Simulation summary

Crystal; Space group; Theory; States at Fermi level with spin-orbit coupling [per eV per atom]
SnHf3; P63/mmc, hexagonal; r²SCAN; 0.69
SnRhBa; P21/c, monoclinic; r²SCAN; 0.51